Simulation summary

Q: What does r2SCAN with HSE06 band edges give for the point defect O$_{i}$ in In$_2$TiO$_5$ (No. 62)?
A: The zero phonon line (electron capture at charge -1) is 1.85 eV, the relaxation energy (electron capture at charge -1) is 1.31 eV, the mean phonon energy (electron capture at charge -1) is 61 meV, the lower bound on the Huang Rhys factor (electron capture at charge -1) is 21.6 and the classical barrier to nonradiative capture (electron capture at charge -1) is 0.05 eV.